Calculations on the (11-20) surface plane of TaP in No. 187 (slab thickness = 11.6 Å) with r2SCAN yield a DOS within ~0.2 eV of EF of 0.353 states/eV per atom.
With r2SCAN+SOC, we obtain for a (0001)-oriented slab of TaSi2 (thickness of about 11 Å, with substitution of the outermost Ta by Mo) a DOS within ~0.2 eV of EF of 0.491 states/eV per atom.
Calculations on the (0001) surface of D019 MgCd3 in P63/mmc (10.1 Å film) with PBE (remark: doubtful) yield a DOS within ~0.2 eV of EF of 0.292 states/eV per atom.
With PBEsol, we obtain for the (110) surface of Si3C in Imm2 (16.1 Å film) a DOS within ~0.2 eV of EF of 0.165 states/eV per atom.
Calculations on the (001) surface plane of B20 MnSi in No. 198 (slab thickness = 6.8 Å) with PBE yield a DOS within ~0.2 eV of EF of 0.596 states/eV per atom, an electron spin polarization in an energy window around EF of -34.75 % and a largest single-site spin moment (m_max) of 2.797 Bohr magnetons.
With r2SCAN, we obtain for the (100) surface plane of TiNiSi2 in No. 31 (slab thickness = 3.8 Å) a DOS within ~0.2 eV of EF of 0.522 states/eV per atom.
With PBE, we obtain for the (11-20) surface plane of hcp Al in No. 194 (slab thickness = 11.4 Å) a DOS within ~0.2 eV of EF of 0.448 states/eV per atom.
Calculations on the (010) surface plane of TiPtSi2 in No. 26 (slab thickness = 4.7 Å) with r2SCAN yield a DOS within ~0.2 eV of EF of 0.636 states/eV per atom.
Calculations on the (10-10) surface plane of NbTa2O6 in No. 164 (slab thickness = 6.3 Å) with r2SCAN yield a DOS within ~0.2 eV of EF of 0.388 states/eV per atom.
Calculations on β-Sn with PBEsol yield a DOS within ~0.2 eV of EF of 0.496 states/eV per atom and a Fermi velocity averaged over the Fermi surface of 12.61 10⁵ m/s.
With PBEsol, we obtain for the (001) surface plane of Ni3Al4 in No. 12 (slab thickness = 9.0 Å) a DOS within ~0.2 eV of EF of 0.553 states/eV per atom.
With PBE, we obtain for the (10-10) surface plane of Pd2In3 in No. 164 (slab thickness = 4.0 Å) a DOS within ~0.2 eV of EF of 0.840 states/eV per atom.
Calculations on the (110) surface plane of tetragonal WSi2 (slab thickness = 9.0 Å) with PBEsol yield a DOS within ~0.2 eV of EF of 0.466 states/eV per atom.
With PBE, we obtain for the (110) surface plane of ordered Ta0.25Nb0.75 in No. 225 (slab thickness = 11.6 Å) (remark: doubtful) a DOS within ~0.2 eV of EF of 1.308 states/eV per atom.
Calculations on the (010) surface of CrAlB3 in Cm (5.9 Å film) with LDA (remark: doubtful) yield a DOS within ~0.2 eV of EF of 0.464 states/eV per atom.
With PBEsol, we obtain for the (111) surface plane of delta′-LiAl3 (slab thickness = 4.6 Å) (remark: doubtful) a DOS within ~0.2 eV of EF of 0.446 states/eV per atom.